First-principles data

According to r2SCAN, zirconium substituting for tantalum (Zr_Ta) in TiTaCo2Al4 [No. 99] (1-in-4 replacement) has a unit-cell edge length a of 3.854 Å, a unit cell dimension c of 7.846 Å, a mean distance between the dopant and its 12 nearest neighbours of 2.798 Å and a relative change in volume per atom of 1.259 %.

At the r2SCAN level, Mg2RuSn [P63/mmc] shows a unit-cell edge length a of 4.544 Å, a unit cell dimension c of 8.631 Å, a theoretical density of 5.774 g/cc, an average nearest-neighbour interatomic distance of 2.720 Å and a minimum atomic pair distance r_min of 2.624 Å.

At the r2SCAN level, MoNi2Si3 [No. 160] shows a unit-cell edge length a of 3.741 Å and a unit cell dimension c of 20.21 Å.

According to PBEsol, chromium substituting for vanadium (Cr_V) (next to 4 C and 2 N) in Ti4V2C3N3 [No. 99] (1-in-8 replacement) (remark: doubtful: the cells may differ in a second way, such as a distortion that only some of them made, so their differences needn't come from the stated change) has a unit-cell edge length a of 2.955 Å, a unit cell dimension c of 12.65 Å, a mean distance between the dopant and its 6 nearest neighbours of 2.091 Å and a relative change in volume per atom of -0.094 %.